Calculated properties

[DFT (PBEsol)] CuAgGeS3 (Cm), (001) biaxial strain, ε = -2.25%: volume = 19.3 Å³/atom
[DFT (PBEsol)] NbCo2NiSi5 (P3m1): volume = 13.4 Å³/atom